Computed values

Task: estimate the HSE06-D3(BJ)//r²SCAN+rVV10 result for the reaction O-Mn(EtCp)* + H2 → O-MnH* + EtCpH (co-reactant's ligand exchange; following O-H* + Mn(EtCp)2 → O-Mn(EtCp)* + EtCpH; the grafted Mn is bonded to one O and one OH of the surface) on alpha-cristobalite SiO2 (101) surface, single silanol coverage 4.9 /nm² (1.63 nm² cell) (remark: not checked against measurements).
Answer: ΔE_ads before reaction (negative if bound) -0.07 eV, E_rxn (separated products vs. separated reactants) 1.23 eV, E_rxn with the gaseous product still adsorbed, relative to the separated reactants 0.36 eV and energy needed to release the adsorbed product into the gas phase 0.87 eV